Computed values

Calculations on substitutional K on the Ba site (site 2 of 2) in hexagonal BaFeO3 (1 in 6) with r²SCAN yield a substitution energy of 3.67 eV.
With PET-MAD-S 1.6 (machine-learned potential), we obtain for substitutional Li on the Au site (site 1 of 2) in AuAg2 (P-62m) (1 in 9) a substitution energy of -0.52 eV.
Calculations on Zn substituting for Fe (next to 2 Fe and 10 Mn) in Mn13Fe3 (Amm2) (1 in 6) with PET-OMat-S (machine-learned potential) yield a substitution energy of 0.64 eV.
Calculations on substitutional Br on the Te site (site 2 of 5) in Pt4S3Te5 (P3m1) (1 in 20) with PET-OMat-S (machine-learned potential) (remark: doubtful: it includes the strain energy of another functional's geometry) yield a substitution energy of 0.58 eV.
With GGA-PBEsol, we obtain for substitutional Na on the As site in Cu3AsS4 (I-42m) (1 in 4) a substitution energy of 0.22 eV.
With GGA-PBEsol, we obtain for substitutional Ni on the Pd site (next to 4 Hf and 8 Pd) in HfPd6Al (P4/mmm) (1 in 24) a substitution energy of 0.58 eV.
Calculations on substitutional I on the Te site (site 1 of 2) in In4BiTe3 (I4/mmm) (1 in 12) with r²SCAN yield a substitution energy of 0.00 eV.
Calculations on Sn substituting for Ga in InGa3PSb3 (R3m) (1 in 12) with HSE yield a substitution energy of 1.19 eV.
Calculations on Be substituting for Bi (3-fold site) in pilsenite (Bi4Te3) (R-3m) (1 in 16) with r²SCAN yield a substitution energy of 1.96 eV.
With PET-OMat-S (machine-learned potential), we obtain for V substituting for Ti in a sheet of HfTiSSe3 (1 in 6) a substitution energy of 1.56 eV.
Calculations on substitutional Pd on the Co site in CoNiAs (F-43m) (1 in 8) with SevenNet-0 (machine-learned potential) yield a substitution energy of -0.12 eV.
Calculations on substitutional Bi on the S site in beta-GaS (1 in 16) with PET-OMat-S+D3(BJ) (machine-learned potential) yield a substitution energy of 2.83 eV.
With GGA-PBEsol, we obtain for substitutional Ag on the Au site in Pt3Au2 (P-3m1) (1 in 14) a substitution energy of -0.23 eV.
Calculations on substitutional Ni on the Cu site in LaYPdCu (F-43m) (1 in 8) with r2SCAN+rVV10 yield a substitution energy of -0.13 eV.
With r²SCAN, we obtain for substitutional Y on the La site (site 1 of 4) in H-type La2Si2O7 (1 in 8) a substitution energy of 0.41 eV.
With PET-OMAD-S (machine-learned potential), we obtain for substitutional In on the Sn site in SnGe4 (C2/m) (1 in 6) a substitution energy of 0.07 eV.
With HSE, we obtain for substitutional O on the N site in NaTaN2 (I-42d) (1 in 16) (remark: doubtful: it includes the strain energy of another functional's geometry) a substitution energy of -1.23 eV.
Calculations on substitutional Al on the Cu site in delafossite ScCuO2 (R-3m) (1 in 7) with r²SCAN yield a substitution energy of -0.67 eV.
With r2SCAN-L, we obtain for substitutional Au on the Mg site (next to 4 Ag and 4 Mg) in Mg2LaAg (F-43m) (1 in 16) (remark: doubtful: it includes the strain energy of another functional's geometry) a substitution energy of -0.27 eV.
With PET-OMat-S (machine-learned potential), we obtain for substitutional Ti on the Si site (4-fold site) in Pt2Si3 (P63/mmc) (1 in 18) a substitution energy of -0.45 eV.
With HSE, we obtain for substitutional Li on the Mg site (next to 1 Ca and 11 Mg) in CaMg8 (I4/mmm) (1 in 24) a substitution energy of -0.04 eV.
With PET-OMat-S (machine-learned potential), we obtain for substitutional Hf on the Pu site in C15 PuIr2 (1 in 8) a substitution energy of 0.73 eV.
With mBEEF, we obtain for substitutional Ge on the In site (site 2 of 2) in In2GaAl3P6 (Pm) (1 in 4) (remark: doubtful: it includes the strain energy of another functional's geometry) a substitution energy of 1.37 eV.
With rev-vdW-DF2, we obtain for substitutional C on the S site in 2H-WS2 (P63/mmc) (1 in 16) a substitution energy of 3.80 eV.
Calculations on substitutional N on the B site in AlB2-type PuB2 (P6/mmm) (1 in 24) with LDA (remark: not the ground state; doubtful: it includes the strain energy of another functional's geometry) yield a substitution energy of -0.75 eV.
Calculations on substitutional Hf on the Bi site (3-fold site) in smirnite (Bi2TeO5) (1 in 8) with HSE06+D3(BJ) (remark: doubtful: it includes the strain energy of another functional's geometry) yield a substitution energy of -5.06 eV.
With mBEEF, we obtain for Cd substituting for Mg (14-fold site) in Mg3Ag4Al (I4/mmm) (1 in 15) (remark: doubtful: it includes the strain energy of another functional's geometry) a substitution energy of 0.51 eV.
With GGA-PBEsol, we obtain for substitutional Nb on the W site in a sheet of WMoTe4 (1 in 6) (remark: doubtful) a substitution energy of -1.01 eV.
With HSE, we obtain for substitutional Cl on the F site in Cs3TeO3F3 (R3) (1 in 9) a substitution energy of 2.04 eV.
With r²SCAN, we obtain for substitutional Cd on the Zn site in tetragonal spinel ZnV2O4 (1 in 4) (remark: not the ground state) a substitution energy of 1.01 eV.
With LDA, we obtain for substitutional P on the C site (3-fold site) in Y2Cr2C3 (C2/m) (1 in 12) (remark: doubtful: it includes the strain energy of another functional's geometry) a substitution energy of -0.83 eV.
Calculations on substitutional Li on the Ni site in W6PtNi (P4/mmm) (1 in 4) with GGA-PBEsol yield a substitution energy of 1.51 eV.